DFT results

| compound | system | theory | remark | out-of-plane IR intensity per cell [km/mol] |
|---|---|---|---|---|
| Cu(111) (clean) | band of the skeletal bend at N bonded to two C and two Cu (mixed with the antisymmetric Cu-N stretch of N bonded to two C and two Cu; the lower in wavenumber of 2 such; one mode per cell) at the reacting site after the step SiMe3(NMe2) → SiMe3* + NMe2*, cell area 0.9 nm² | r2SCAN+rVV10 | not checked against measurements; the product may have lower forms | 0.0 |
| (101)-oriented alpha-cristobalite SiO<sub>2</sub> with 4.9 Q3 Si-OH surface sites per nm² | band of the O-H stretch of weakly hydrogen-bonded OH bonded to Si (2 modes per cell) at the reacting site after the step O-SiMe3* + HfCl4 → O-HfCl3* + SiMe3Cl (earlier: SiMe3(NMe2) binds at O-H and loses NMe2 as HNMe2), cell area 1.6 nm² | DFT-PBEsol | not checked against measurements; the product may have lower forms | 140 |